Calculated properties

NiPt₃Se₈ (space group R3̄m, No. 166)
functional: DFT (PBEsol)
density of states within about 0.4 eV of the Fermi level: 0.254 states/eV per atom

elpasolite F₆KNiRb₂
functional: DFT (PBEsol)
density of states within about 0.4 eV of the Fermi level: 0.282 states/eV per atom
spin polarisation near the Fermi level: 96.53 %
largest spin moment on one atom: 0.789 μB

niggliite (PtSn), substitutional Mn impurity at the Pt site, x_Mn = 25%
functional: r2SCAN+rVV10
density of states within about 0.4 eV of the Fermi level: 0.370 states/eV per atom
spin polarisation near the Fermi level: 1.47 %
net spin moment of the cell: 3.388 μB
largest spin moment on one atom: 3.749 μB

HfZr5In6 (space group Immm), Ta substituting for Zr (site 3 of 3), 1 in 15
functional: HISS
density of states within about 0.4 eV of the Fermi level: 0.439 states/eV per atom

Al₂C₂CrNb₃ (space group P3m1, No. 156), neutral Al-on-Nb antisite defect (site 3 of 3), supercell size: 32 atoms
functional: DFT (PBEsol)
density of states within about 0.4 eV of the Fermi level: 0.468 states/eV per atom

GeSi7 (space group R-3m), Sb substituting for Si (next to 6 Si), 1 in 28
functional: DFT (r2SCAN)
density of states within about 0.4 eV of the Fermi level: 0.422 states/eV per atom

Y2PtPd3In2 (space group P3m1), Cd substituting for In (next to 6 Pd), 1 in 8
functional: DFT (r2SCAN)
density of states within about 0.4 eV of the Fermi level: 0.506 states/eV per atom

In₂SnTi₅ (space group I4/mmm, No. 139), neutral vacancy on the Sn sublattice, supercell size: 40 atoms
functional: DFT (r2SCAN)
density of states within about 0.4 eV of the Fermi level: 1.038 states/eV per atom